1. alpha-Al2O3 [R-3c], C on O's site next to N on O's site, charge +1, spin 1, about C1 symmetry, nucleus: C with 1 N at 1.37 Å and 3 Al at 2.02 to 2.14 Å, part of the defect and with the most spin: r2SCAN on HSE06 geometries (remark: the ground state is unsure) Voronoi spin population of the atom 1.034 electrons
2. CH3C(N)CH2O* → CH3C(CH2)N* + O* on Cu(111): rev-vdW-DF2 (remark: not checked against measurements) energy change of the surface reaction, each species adsorbed on its own 0.52 eV
3. P21/c ZrO2 with 6.25% of the cations replaced by Sc, charge-balanced by O vacancies at 1.56% site concentration, in-plane cell vectors of the polar phase's (111) plane scaled by +2% biaxial strain, own orientation of lowest energy, one special quasi-random Zr30Sc2O63 cell: DFT-LDA (remark: not checked against measurements) pseudocubic lattice parameter, shortest axis 4.928 Å, bpc (apc ≤ bpc ≤ cpc) 5.070 Å, max(apc, bpc, cpc) 5.295 Å
4. bare (110) face of tungsten, bis(ethylcyclopentadienyl)ruthenium adsorbed on a full inhibitor layer of acetylacetone (enol) (bound by Hacac → C5H7O2* + ½ H2; 2.7 per nm²), cell footprint 1.48 nm², gas pressure set to 10 Pa: transition-state theory on rev-vdW-DF2//r2SCAN+rVV10 (remark: not checked against measurements; with estimated vibrations) lg θeq for molecular adsorption at 250 °C, with no reactions considered -8.7
5. 4H-carborundum, substitutional O impurity at the C site, 4H polytype, charge +1, spin 1/2, on the hexagonal site of C, about Cs symmetry, nucleus: Si with 4 C at 1.87 to 1.89 Å, 2.89 Å from the atom with the most spin: PBEsol on HSE06 geometries Voronoi spin population of the atom 0.026 electrons
6. dissociation of an isolated TiBr4 molecule into TiBr3 and Br⁻ upon capture of a free electron: B2GP-PLYP-D3(BJ)//ωB97X-D3(BJ) (remark: not checked against measurements) 0 K thermochemical limit for the reaction 0.31 eV
7. InGaZnO4 with an amorphous structure, O atom (of a hydroxyl; neighbours Ga at 1.88 Å (which has 4 O), Zn at 2.06 Å (5 O); H at 0.992 Å; 0.99 Å from the defect) at interstitial H (charge +1; as a hydroxyl; nearest metals Zn at 2.3 Å, Ga at 2.4 Å, Zn at 2.8 Å, In at 3.0 Å and Ga at 3.1 Å): HSE06 ΔSCF on r2SCAN geometries (remark: a learned potential made the glass; the structure isn't a minimum in HSE06; includes a lasting rearrangement of the glass; without the cell's charged background, about 0.2 eV higher per unit of positive charge) ΔBE(O 1s) relative to the O mean in the defect-free film 1.70 eV
8. gas-phase reaction CH3C(CH3)NH → CH3C(CH3)N + H: CCSD(T)//PBE0-D3(BJ) (remark: not checked against measurements) enthalpy of reaction at 298 K 376.6 kJ mol⁻¹